Calculated properties

## Sb3Se4 (C2/m)
BEEF-vdW results
mean density of states in a window of roughly ±0.2 eV centred on EF: 0.232 states/eV per atom

## Sc5Bi4Se (I4/mmm), (110) surface, 11.7 Å film
HISS results
mean density of states in a window of roughly ±0.2 eV centred on EF: 0.215 states/eV per atom